{"compound": "the gas-phase dissociation PdO(OH) → Pd(OH) + O", "method": "CCSD(T)//ωB97X-D3(BJ)", "remark": "not checked against measurements", "bond dissociation energy at 0 K [eV]": 2.83}
{"compound": "threefold-coordinated Ge with a dangling bond, bonded to two Ge and one Si, near the interface of SiO₂ on strain-relaxed Si₀.₂₅Ge₀.₇₅(001)", "system": "0.5 Å into the Si0.25Ge0.75 from interface 2, total charge 0, reaction: Ge• + H2 → Ge-H + H", "method": "HISS", "remark": "one path at one site in one model; the released atom ends up bonded, not free; the same calculation in HSE06 missed its lab check", "energy of the initial state relative to the neutral dangling bond alone and H2 in the gas [eV]": 0.00, "reaction energy from separated reactants to separated products [eV]": 1.26}